First-principles data

HSE06 on r2SCAN geometries run on low-density amorphous InGaZnO4 (5.24 g/cm³), O atom (neighbours Ga at 1.83 Å (which has 4 O), Zn at 1.88 Å (3 O), Zn at 1.90 Å (3 O); 3.32 Å from the defect) at an O vacancy holding one H (charge +1; as H on metal; the missing O was bonded to 1 In and 2 Zn; nearest metals Zn at 1.8 Å, In at 2.2 Å, Zn at 2.9 Å, Ga at 3.1 Å and Ga at 3.2 Å) (remark: such values missed their lab check; a learned potential made the glass) finished: ¹⁷O QCC (C_Q) = 5.72 MHz, EFG tensor asymmetry = 0.14